Simulation summary

V_O in low-density a-InGaZnO4 (4.75 g/cm³) was studied in HSE06 (relaxed in HSE06) (remark: a learned potential made the glass; not checked against measurements; the RPA puts such levels lower in energy), where its sample-to-sample standard deviation of the ε(+2/0) charge transition level, each charge state at its most stable site equals 0.05 eV.